{"compound": "IrRhAu4Zn10", "space_group": "Cmmm", "method": "SCAN+rVV10", "remark": "doubtful: it includes the strain energy of another functional's geometry", "energy of mixing from IrAu2Zn5 and RhAu2Zn5 in the I4/mmm structure [meV/atom]": 0.158}